DFT results

- aluminum molybdenum nitride (AlMo4N5) (P2_12_12): r2SCAN meta-GGA formation energy -0.71 eV per atom
- sodium iron aluminum hydride (NaFeAlH6) (F-43m): r2SCAN meta-GGA formation energy 0.01 eV per atom
- gold gallium silicide (Au2GaSi2) (P-3m1): r2SCAN meta-GGA formation energy 0.03 eV per atom
- nickel iron hafnium oxide (NiFeHfO5) (P-1): r²SCAN+U formation energy -2.24 eV per atom
- copper vanadium oxide (Cu2VO5) (P-1): HSE06 hybrid DFT formation energy -1.34 eV per atom
- strontium indium tungsten telluride (SrIn2WTe6) (P1): r2SCAN meta-GGA formation energy -0.60 eV per atom
- manganese sulfide (Mn5S8) (P-4): r²SCAN+rVV10 formation energy -0.69 eV per atom
- BaTeO2(SO4) (P2_1/c): r2SCAN meta-GGA formation energy -1.96 eV per atom
- indium tin telluride (InSnTe) (R-3m): r2SCAN meta-GGA formation energy -0.31 eV per atom
- Ca3MnGe4As2 (P-3m1): r2SCAN meta-GGA formation energy -0.68 eV per atom
- intermetallic HfWRu (Cmcm): r2SCAN meta-GGA formation energy -0.33 eV per atom
- NbTeF2 (P-1): r²SCAN+rVV10 formation energy -2.21 eV per atom